{"formula": "a-InGaZnO (In:Ga:Zn = 2:1:2)", "case": "In atom (bonded to 5 O; 3.65 Å from the defect) at an O vacancy holding one H (charge -1; as H on metal; the missing O was bonded to 1 In, 1 Ga and 2 Zn; nearest metals Ga at 1.5 Å, In at 1.9 Å, Zn at 2.2 Å, In at 3.0 Å and In at 3.6 Å)", "xc": "LAK on r2SCAN geometries", "remark": "such values missed their lab check, which had only other elements; a learned potential made the glass; metals trap two of the electrons, and in HSE06 such forms are almost never as stable as charge +1", "quadrupole coupling C_Q of ¹¹⁵In [MHz]": 254}